GGA-PBEsol run on AlAs2Ga in P3m1, -1.6% equibiaxial strain in (0001) finished: strain energy = 6.234 meV per atom, mean in-plane normal stress in the tension-positive convention = -2.747 GPa
MACE-MPA-0 (machine-learned potential) run on HfMoN2 in P-6m2, +0.75% shear strain between [11-20] and [0001] finished: strain energy = 0.196 meV per atom, shearing stress = 0.768 GPa
DFT-LDA run on HfO7SiY2 in Cm, under uniaxial strain of +1% in the [001] direction, other dimensions fixed finished: strain energy = 0.479 meV per atom, uniaxial stress (+ tensile, − compressive) = 1.466 GPa
GGA-PBEsol run on alpha-N4Si3, -1.5% equibiaxial strain in (11-20) finished: strain energy = 6.893 meV per atom, mean in-plane normal stress in the tension-positive convention = -6.977 GPa
GGA-PBEsol run on Li2Ba2Cd3Sn3 in Cm, -2.25% biaxial strain in the (100) plane, other dimensions held (remark: doubtful: the k-mesh, or the interpolation on it, may be too coarse) finished: strain energy = 7.110 meV per atom, mean in-plane normal stress in the tension-positive convention = -1.837 GPa
MACE-MPA-0 (machine-learned potential) run on Hf9SW4 in P63/mmc, +1% equibiaxial strain in (0001) finished: strain energy = 2.294 meV per atom, mean in-plane normal stress in the tension-positive convention = 1.867 GPa
GGA-PBEsol run on FeB-type SiTi, (010) biaxial strain, ε∥ = +3%, ε⊥ = 0 (remark: doubtful) finished: strain energy = 26.57 meV per atom
rev-vdW-DF2 run on As2GaIn3P2 in P-4m2, +4.5% [100]/[001] shear strain finished: strain energy = 6.242 meV per atom, shearing stress = 1.743 GPa
GGA-PBE run on C5Si3Sn2 in Cm, uniaxially strained by +1.2% along [010] finished: strain energy = 1.745 meV per atom, uniaxial stress (+ tensile, − compressive) = 3.819 GPa
PBE+D3(BJ) run on Cu6InSn in P4/mmm, (001) biaxial strain, ε∥ = +1%, ε⊥ = 0 (remark: doubtful) finished: strain energy = 2.359 meV per atom
EAM (force field) run on Ni in Fm-3m, -0.75% uniaxial strain along [110] finished: strain energy = 0.429 meV per atom, uniaxial stress (+ tensile, − compressive) = -1.712 GPa
rSCAN run on CdTe, uniaxially strained by +2.4% along [001] finished: strain energy = 1.473 meV per atom, uniaxial stress (+ tensile, − compressive) = 0.615 GPa
GGA-PBE run on C4SiSn3 in P-43m, (001) biaxial strain, ε∥ = +1.5%, ε⊥ = 0 finished: strain energy = 6.420 meV per atom, mean in-plane normal stress in the tension-positive convention = 4.652 GPa
GGA-PBEsol run on HfNi4Si4Sr in C2/m, (010) biaxial strain, ε∥ = +3%, ε⊥ = 0 (remark: doubtful) finished: strain energy = 25.27 meV per atom
rigid-ion Morse (force field) run on MgO3Zn2 in Imm2, +3% equibiaxial strain in (001) finished: strain energy = 3.850 meV per atom, mean in-plane normal stress in the tension-positive convention = 1.550 GPa
CHGNet 0.3.0 (machine-learned potential) run on Co3Fe2Pt3 in P-4m2, -1.6% equibiaxial strain in (001) finished: strain energy = 1.055 meV per atom, mean in-plane normal stress in the tension-positive convention = -0.816 GPa
CHGNet 0.3.0 (machine-learned potential) run on La2O6W in I-42m, (001) biaxial strain, ε∥ = +2%, ε⊥ = 0 finished: strain energy = 8.358 meV per atom, mean in-plane normal stress in the tension-positive convention = 3.689 GPa
PBE+D3 run on AsGa, +2% equibiaxial strain in (110) finished: strain energy = 8.078 meV per atom, mean in-plane normal stress in the tension-positive convention = 2.552 GPa
rev-vdW-DF2 run on Ti2SiTe6 in C2/m, -1% biaxial strain in the (001) plane (remark: doubtful) finished: strain energy = 1.848 meV per atom
DFT-LDA run on Nb6Zn7 in R-3m, (0001) biaxial strain, ε∥ = -4.5%, ε⊥ = 0 (remark: doubtful) finished: strain energy = 90.79 meV per atom
r2SCAN meta-GGA run on BN, nanosheet, biaxial in-plane strain ε = +2% finished: strain energy = 23.32 meV per atom, average in-plane stress (tensile positive) = 6.719 N/m
GGA-PBE run on Al2AsP in R3m, under uniaxial strain of +1.5% in the [11-20] direction, other dimensions fixed finished: strain energy = 2.075 meV per atom, uniaxial stress (+ tensile, − compressive) = 2.034 GPa
PET-OMAD-S (machine-learned potential) run on O8Ru3W in C2/m, -1.5% equibiaxial strain in (010) finished: strain energy = 5.697 meV per atom, mean in-plane normal stress in the tension-positive convention = -5.237 GPa
r2SCAN meta-GGA run on Al3As6BGa2 in P3m1, +2.25% [11-20]/[1-100] shear strain finished: strain energy = 1.547 meV per atom, shearing stress = 1.021 GPa